Calculated properties

Crystal  Case  Method  Remark  Mean per-molecule reaction energy (ΔE) [eV]  Reaction energy for reinstating the most weakly bound molecule in the layer [eV]
amorphous Al2O3 with 7.2 OH per nm²  full inhibitor layer of dichlorodimethylsilane (bound by SiMe2Cl2 + H* → SiC2H6Cl* + HCl), 1.11 nm² cell, 3.6 molecules per nm²  HSE06-D3(BJ)//r²SCAN+rVV10  r2SCAN+rVV10 missed its lab check on layers' densities and losses; one patch of a glass that a learned potential made; the slab has a lower form  -0.54  -0.04
clean ruthenium (0001) surface  full inhibitor layer of ethanol (bound by EtOH → C2H5O* + ½ H2), 1.57 nm² cell, 5.7 molecules per nm²  rev-vdW-DF2//r²SCAN+rVV10  r2SCAN+rVV10 missed its lab check on layers' densities and losses  -0.74  -0.47
amorphous HfO2 with 6.7 OH per nm²  full inhibitor layer of 1,2-ethanedithiol (bound by ethanedithiol + OH* → C2H5S2* + H2O), 1.19 nm² cell, 3.3 molecules per nm²  r²SCAN+rVV10  this method missed its lab check on layers' densities and losses; one patch of a glass that a learned potential made; the full layer is unfavourable at 200 °C and 100 Pa  -0.17  0.26
bare Cu(111)  full inhibitor layer of imidazole (bound by imidazole → C3H3N2* + ½ H2), 1.48 nm² cell, 6.1 molecules per nm²  r²SCAN+rVV10  this method missed its lab check on layers' densities and losses  -0.61  -0.37
bare Mo(110)  full inhibitor layer of 1,3-diisopropylimidazol-2-ylidene (bound by IiPr → C9H15N2* + ½ H2), 1.54 nm² cell, 2.0 molecules per nm²  optB88-vdW//r²SCAN+rVV10  r2SCAN+rVV10 missed its lab check on layers' densities and losses  -2.61  -2.11
H-terminated Si(100)-(2×1), one H per surface dimer atom  full inhibitor layer of butanal (bound by butanal + H* → C4H9O*), 1.18 nm² cell, 6.8 molecules per nm²  ωB97M-V//r²SCAN+rVV10  r2SCAN+rVV10 missed its lab check on layers' densities and losses; this layer may not form  -1.96  -1.99
hydroxylated monoclinic ZrO₂(1̄11) with 4.5 bridging OH nm⁻²  full inhibitor layer of acetylacetone (enol) (bound by Hacac + OH* → C5H7O2* + H2O), 1.33 nm² cell, 3.0 molecules per nm²  rev-vdW-DF2//r²SCAN+rVV10  r2SCAN+rVV10 missed its lab check on layers' densities and losses  -0.68  -0.41
amorphous SiO₂ with 4.1 OH/nm²  full inhibitor layer of 1,2,4-triazole (bound by triazole + OH* → C2H2N3* + H2O), 1.45 nm² cell, 3.4 molecules per nm²  r²SCAN+rVV10  this method missed its lab check on layers' densities and losses; one patch of a glass that a learned potential made; the full layer is unfavourable at 200 °C and 100 Pa; the slab has a lower form; this layer may not form  0.49  0.67